Calculated properties

According to transition-state theory on PBE0-D3(BJ), the gas-phase reaction Si(iBu)F3 → SiHF3 + Me2C=CH2 (remark: not checked against measurements) has a base-10 logarithm of the high-pressure limiting rate constant (in s⁻¹) at 200 °C of -20.0, a base-10 logarithm of the high-pressure limiting rate constant (in s⁻¹) at 300 °C of -14.2 and a base-10 logarithm of the high-pressure limiting rate constant (in s⁻¹) at 400 °C of -10.2.
At the transition-state theory on ωB97M-V//PBE0-D3(BJ) level, the gas-phase reaction GeCl3(OEt) → GeHCl3 + MeCHO (remark: not checked against measurements) shows a base-10 logarithm of the high-pressure limiting rate constant (in s⁻¹) at 200 °C of -16.8, a base-10 logarithm of the high-pressure limiting rate constant (in s⁻¹) at 300 °C of -11.5 and a base-10 logarithm of the high-pressure limiting rate constant (in s⁻¹) at 400 °C of -7.7.
According to transition-state theory on CCSD(T)//PBE0-D3(BJ), the gas-phase reaction BiH2(NHMe) → BiH3 + HN=CH2 (remark: not checked against measurements) has a base-10 logarithm of the high-pressure limiting rate constant (in s⁻¹) at 200 °C of -18.9, a base-10 logarithm of the high-pressure limiting rate constant (in s⁻¹) at 300 °C of -13.3 and a base-10 logarithm of the high-pressure limiting rate constant (in s⁻¹) at 400 °C of -9.3.
At the transition-state theory on PBE0-D3(BJ) level, the gas-phase reaction SeH(NEt2) → Se + HNEt2 (remark: not checked against measurements; the products need a change of spin) shows a base-10 logarithm of the high-pressure limiting rate constant (in s⁻¹) at 200 °C of -1.4, a base-10 logarithm of the high-pressure limiting rate constant (in s⁻¹) at 300 °C of 1.2 and a base-10 logarithm of the high-pressure limiting rate constant (in s⁻¹) at 400 °C of 3.0.
According to transition-state theory on r2SCAN-D4//PBE0-D3(BJ), the gas-phase reaction TaF4(NiPr2) → TaHF4 + iPrN=CMe2 (remark: not checked against measurements; the saddle lies below the separated products) has a base-10 logarithm of the high-pressure limiting rate constant (in s⁻¹) at 200 °C of -5.7, a base-10 logarithm of the high-pressure limiting rate constant (in s⁻¹) at 300 °C of -2.4 and a base-10 logarithm of the high-pressure limiting rate constant (in s⁻¹) at 400 °C of -0.1.
At the transition-state theory on PBE0-D3(BJ) level, the gas-phase reaction Zr(nPr)(OMe)3 → ZrH(OMe)3 + propene (remark: not checked against measurements) shows a base-10 logarithm of the high-pressure limiting rate constant (in s⁻¹) at 200 °C of -1.5, a base-10 logarithm of the high-pressure limiting rate constant (in s⁻¹) at 300 °C of 1.1 and a base-10 logarithm of the high-pressure limiting rate constant (in s⁻¹) at 400 °C of 2.9.
According to transition-state theory on CCSD(T)//PBE0-D3(BJ), the gas-phase reaction GaEt → GaH + C2H4 (remark: not checked against measurements; the saddle lies below the separated products) has a base-10 logarithm of the high-pressure limiting rate constant (in s⁻¹) at 200 °C of 1.7, a base-10 logarithm of the high-pressure limiting rate constant (in s⁻¹) at 300 °C of 3.6 and a base-10 logarithm of the high-pressure limiting rate constant (in s⁻¹) at 400 °C of 5.0.
At the transition-state theory on r2SCAN-D4//PBE0-D3(BJ) level, the gas-phase reaction Be(OEt)2 → BeH(OEt) + MeCHO (remark: not checked against measurements; the saddle lies below the separated products) shows a base-10 logarithm of the high-pressure limiting rate constant (in s⁻¹) at 200 °C of -6.6, a base-10 logarithm of the high-pressure limiting rate constant (in s⁻¹) at 300 °C of -3.0 and a base-10 logarithm of the high-pressure limiting rate constant (in s⁻¹) at 400 °C of -0.5.
According to transition-state theory on ωB97M(2)//PBE0-D3(BJ), the gas-phase reaction Si(NHtBu)(OMe)3 → Si(NH2)(OMe)3 + Me2C=CH2 (remark: not checked against measurements) has a base-10 logarithm of the high-pressure limiting rate constant (in s⁻¹) at 200 °C of -19.8, a base-10 logarithm of the high-pressure limiting rate constant (in s⁻¹) at 300 °C of -13.9 and a base-10 logarithm of the high-pressure limiting rate constant (in s⁻¹) at 400 °C of -9.8.
At the transition-state theory on r2SCAN-D4//PBE0-D3(BJ) level, the gas-phase reaction SiH3(iBu) → SiH4 + Me2C=CH2 (remark: not checked against measurements) shows a base-10 logarithm of the high-pressure limiting rate constant (in s⁻¹) at 200 °C of -18.1, a base-10 logarithm of the high-pressure limiting rate constant (in s⁻¹) at 300 °C of -12.8 and a base-10 logarithm of the high-pressure limiting rate constant (in s⁻¹) at 400 °C of -9.0.
According to transition-state theory on PBE0-D3(BJ), the gas-phase reaction As(OMe)3 → AsH(OMe)2 + HCHO (remark: not checked against measurements) has a base-10 logarithm of the high-pressure limiting rate constant (in s⁻¹) at 200 °C of -10.6, a base-10 logarithm of the high-pressure limiting rate constant (in s⁻¹) at 300 °C of -6.4 and a base-10 logarithm of the high-pressure limiting rate constant (in s⁻¹) at 400 °C of -3.5.
According to transition-state theory on CCSD(T)//PBE0-D3(BJ), the gas-phase reaction SnH3(NEtMe) → SnH2 + HNEtMe (remark: not checked against measurements) has a base-10 logarithm of the high-pressure limiting rate constant (in s⁻¹) at 200 °C of -6.8, a base-10 logarithm of the high-pressure limiting rate constant (in s⁻¹) at 300 °C of -3.3 and a base-10 logarithm of the high-pressure limiting rate constant (in s⁻¹) at 400 °C of -0.8.